Calculated properties

formula; space group; theory; static dielectric constant
orthorhombic Ca2CdAs2 (calcium cadmium arsenide); Cmc2_1; r²SCAN+rVV10; 17.0